Computed values

r2SCAN+rVV10 predicts that a free-standing (111) film of 5 cation layers cut from polar orthorhombic (Pca21) Hf0.5Zr0.5O2 (polar axis c, Hf and Zr in alternate planes, with 1 H2O taken up on each face per 45 Å² cell) (remark: not checked against measurements) has a mean bond length of oxygen with 2 cation neighbours on the positively polarised face of 2.06 angstrom, an average Bader charge of 2-fold coordinated O on the positive polar surface of -1.31 e, a mean bond length of oxygen with 3 cation neighbours on the positively polarised face of 2.12 angstrom, an average Bader charge of 3-fold coordinated O on the positive polar surface of -1.32 e, a mean bond length of oxygen with 4 cation neighbours on the positively polarised face of 2.17 angstrom and an average Bader charge of 4-fold coordinated O on the positive polar surface of -1.35 e.